orthorhombic ZrTi3Si8 [Amm2], Si-site Sb (next to 4 Si and 4 Ti), 1 in every 24 substituted | DFT-PBEsol | substitution energy 1.45 eV